Simulation summary

Ta3Ti3Ge4 [C2], neutral Vac(Ti) defect (site 1 of 2), relative to the pure elements, supercell of 30 atoms by PET-OMat-S (machine-learned potential) => formation enthalpy 2.72 eV
Au2Pt3 [P-3m1], neutral Vac(Au) defect, gold-rich, 35 atoms/cell by DFT (r2SCAN) => formation enthalpy 0.50 eV
In9Sc2Ca [P4/mmm], neutral Ca(i) defect, relative to the pure elements, supercell of 24 atoms by PET-OMAD-S (machine-learned potential) => formation enthalpy 2.24 eV
KSb4F13 [I-4], neutral Vac(F) defect (site 3 of 4), relative to the pure elements, supercell of 36 atoms by DFT (r2SCAN) => formation enthalpy 4.82 eV
SnInY4C2 [P-6m2], neutral Y(In) defect, relative to the pure elements, supercell of 32 atoms by DFT (r2SCAN) (remark: doubtful) => formation enthalpy 0.73 eV
Pt5S4Se5Te [P3m1], neutral Pt vacancy (site 4 of 5), 45-atom cell, from the pure elements by rVV10 => formation enthalpy 2.71 eV
ScGeSe [P4/nmm], neutral Se(i) defect, relative to the pure elements, supercell of 24 atoms by MS-B86bl (remark: doubtful: it includes the strain energy of another functional's geometry) => formation enthalpy 1.65 eV
SnZrS3Se [Imm2], neutral Vac(Sn) defect, relative to the pure elements, supercell of 24 atoms by hybrid DFT (HSE06) (remark: doubtful: it includes the strain energy of another functional's geometry) => formation enthalpy 3.09 eV